Sb₂FeGaO₆ (space group R3), -1% (0001) biaxial strain by DFT (PBE) -> mean electron mass 6.18 m_e
Al₄Sb₃P (space group P4̄3m), under uniaxial strain of +3% in the [111] direction, other dimensions fixed by GLLB-SC -> mean electron mass 0.23 m_e
Ba₃SrO₄ (space group Pm3̄m), uniaxially strained by +1.5% along [001] by DFT (PBE) -> mean electron mass 0.52 m_e
GaAl7N8 (space group Cm) by DFT (PBEsol) -> mean electron mass 0.29 m_e
Ba₂PbTiO₆ (space group Pmm2), under uniaxial strain of -3.6% in the [100] direction, other dimensions fixed by DFT (PBEsol) -> mean electron mass 0.28 m_e
Sr₂TiPbO₆ (space group P4/mmm) by revPBE -> mean electron mass 0.27 m_e
CaSrSn₂O₆ (space group P4/mmm), pressurized to 3 GPa by DFT (PBE) -> mean electron mass 0.20 m_e
Li₁₆TaNbP₈O (space group R3), ε_biax = +1.5% in the (0001) plane, all other strains zero by DFT (PBEsol) -> mean electron mass 0.67 m_e
Rb₃Ca₂Cl₇ (space group I4/mmm) by mBJ -> mean electron mass 1.00 m_e
TiSn₂Si₃O₁₂ (space group P2), +2% (100) biaxial strain by r2SCAN meta-GGA -> mean electron mass 0.91 m_e
Mg₅ZnSe₆ (space group Cmmm) by DFT (PBE) (remark: doubtful) -> mean electron mass 0.19 m_e
ScNbO4 (space group P-4m2) by DFT (PBEsol) (remark: doubtful) -> mean electron mass 0.60 m_e
cubic perovskite SrZrO₃, pressurized to 7.5 GPa by DFT-LDA -> mean electron mass 0.46 m_e
MgCdAs₂O₇ (space group C2) by DFT (PBEsol) -> mean electron mass 0.33 m_e
ZrO2 (space group P42/nmc), on the lattice of SnO2 by DFT (PBEsol) -> mean electron mass 0.86 m_e
Al8Te3Se3S2 (space group Pm) by PBE+D3(BJ) -> mean electron mass 0.60 m_e